Calculated properties

Within PBE, a (11$\bar{2}$0)-oriented TaGe$_{2}$Sb surface (R3m) (slab thickness = 7.3 Å) is found to have a density of states within about 0.2 eV of the Fermi level of 0.426 states/eV per atom. GdAgS$_{2}$ (R3m) was studied in MACE-MPA-0 (machine-learned potential), where its elastic constant C44 equals 6.33 GPa, its Poisson's ratio (Hill average) equals 0.393, its longitudinal speed of sound in a polycrystal equals 3.080 km/s, its transverse speed of sound in a polycrystal equals 1.294 km/s and its elastic Debye temperature equals 146.0 K. The (0001) surface of C40 NbSi2 (P6422) (11.0 Å film) was studied in r2SCAN, where its work function equals 4.06 eV. In the lab, NbSi2 (P6222) shows a work function of 4.34 eV. Within MACE-MPA-0 (machine-learned potential), DyLaRu$_{6}$B$_{3}$C (P$\bar{6}$m2) is found to have a volume of 13.5 Å³/atom. Within WC, a (0001)-oriented hexagonal La$_{2}$O$_{3}$ surface (slab thickness = 18.1 Å) is found to have an electron affinity of 1.49 eV. Experiment gives La2O3 (P-3m1) an electron affinity of 1.9 eV. Na$_{3}$Ba$_{2}$SrP$_{3}$ (Amm2) was studied in PBEsol, where its mean distance from Ba to its 11 nearest neighbours equals 3.451 Å. A Br substitutional on Se (BrSe) in a sheet of ordered AlSe$_{0.5}$S$_{0.5}$ (1 of 9 replaced) was studied in PBE, where its largest spin moment on one atom equals 0.016 μB. Hf substituting for Zr in ZrV2 (I41/amd) (under -1.2% of biaxial strain in the (001) plane, 25% Hf) was studied in LDA, where its density of states within about 0.4 eV of the Fermi level equals 1.782 states/eV per atom. Within LDA, a (100)-oriented ordered Cd$_{0.4}$Zn$_{0.6}$Se$_{0.8}$Te$_{0.2}$ surface (Imm2) (slab thickness = 6.3 Å) (remark: doubtful: it includes the strain energy of another functional's geometry) is found to have a surface energy of 0.45 J/m2. Within HSE06@PBE, a (010)-oriented SiO$_{2}$ surface (Cc) (slab thickness = 13.2 Å) is found to have a theoretical band gap of 3.45 eV. Measurements on bulk SiO2 (amorphous) find a band gap of 8.8 eV (photoconductivity threshold taken as the gap). The (11-20) surface of InAlPAs (P3m1) (10.3 Å film) was studied in HSE06@PBE, where its theoretical band gap equals 1.71 eV. Within MACE-MPA-0 (machine-learned potential), TaMo2 (Cmcm) is found to have a volume of 16.4 Å³/atom. The (110) surface of BeCo2Si (Fm-3m) (7.5 Å film) was studied in AM05 (remark: doubtful: it includes the strain energy of another functional's geometry), where its surface energy equals 2.69 J/m2. Within PBE, Fe$_{2}$CoNi (I4/mmm) is found to have a formation energy of -0.02 eV/atom. TiSnO$_{4}$ (I$\bar{4}$m2) was studied in LDA, where its lattice constant a equals 3.815 Å and its lattice constant c equals 10.22 Å. a (11$\bar{2}$0)-oriented Mn$_{2}$SbBi surface (P$\bar{6}$m2) (slab thickness = 8.4 Å) was studied in PBE, where its magnetic moment equals 1.77 μB/atom. A neutral Cd monovacancy (VCd) (site 2 of 3) in ordered Cd$_{0.75}$Zn$_{0.25}$S (P3m1) ((0001) biaxial strain ε = -2.4% (indexed on the ordered crystal's axes), 32 atoms per cell) was studied in LDA, where its mean outward shift of the defect site's first shell of neighbours equals -0.254 Å and its largest shift of a host atom equals 0.262 Å. Within PBE, the (010) surface of Zr2NbN3 (Immm) (4.5 Å film) is found to have a mean distance to the nearest neighbour of 2.223 Å, a distance between the film's outermost nuclei of 2.682 Å and a shortest distance between two atoms of 2.222 Å. The (11-20) surface of InGaZnO4 (R3m) (5.0 Å film) was studied in PBEsol, where its surface energy equals 1.22 J/m2. A neutral Cu monovacancy (VCu) in IrCu$_{4}$Al$_{5}$ (P4/m) (30-atom supercell, referenced to the pure elements) was studied in PET-MAD-S 1.6 (machine-learned potential), where its formation energy equals 0.08 eV. Within LDA, Mn$_{4}$CoIr$_{3}$Si$_{4}$ (Pm) is found to have a formation energy of -0.40 eV/atom. ferroelectric LiNbO$_{3}$ was studied in SCAN, where its theoretical widest gap near the Fermi level equals 3.867 eV and its theoretical gap between filled and empty levels equals 3.867 eV. Experiment gives it an optical gap of 3.78 eV (ferroelectric, direct, optical absorption). Within PBEsol, SrNiO$_{2}$ (Cmcm) is found to have a density of states within about 0.4 eV of the Fermi level of 0.407 states/eV per atom, a spin polarisation near the Fermi level of -20.60 % and a largest spin moment on one atom of 0.314 μB. a (010)-oriented InGaS$_{3}$ surface (Cc) (slab thickness = 13.3 Å) was studied in PBEsol, where its electron affinity equals 4.47 eV.